DFT results

## GaN (10-10) surface, NH2:Ga = 1:1 and H:N = 1:1 in the top layer, NH2 on Ga and H on N, reaction N-H* + Hf(NMe2)4 → N-Hf(NMe2)3* + HNMe2 (first ligand exchange), 0.99 nm² cell
rev-vdW-DF2//r²SCAN+rVV10 results
remark: not checked against measurements
E_ads before reaction (negative = bound): -0.89 eV
energy change on going from the separated reactants to the separated products: -0.57 eV
reaction energy from separated reactants to separated products, best site found: -0.66 eV
ΔE_rxn from the separated reactants to the adsorbed products, prior to desorption: -0.70 eV
energy needed to release the adsorbed product into the gas phase: 0.13 eV